DFT results

formula; space group; case; theory; remark; highest Γ-point phonon frequency [1/cm]
GeSi2; C2/m; +3.6% uniaxial strain along [100], other dimensions held; GFN1-xTB (tight binding); without LO-TO splitting; 409
Rb3VSe4; I-42m; -; PET-OMat-S (machine-learned potential); without LO-TO splitting; 355
In3PAs2; I-4m2; -; GGA-PBE; without LO-TO splitting; 288
CdPbTe2; P3m1; -; PBE+D3; without LO-TO splitting; 145